Computed values

DFT (r2SCAN) run on AgTaO3 (R-3c), (10-11) surface finished: surface energy = 1.00 J/m²
hybrid DFT (HSE06) run on Ge2SeS (R-3m) finished: volume per atom = 20.9 Å3/atom
DFT (r2SCAN) run on IrSi (No. 198) finished: shear modulus of elasticity = 95 GPa, Young's modulus = 255 GPa
DFT (r2SCAN) run on ScTe2 (P-3m1) finished: magnetization M = 0.00 Bohr magnetons per atom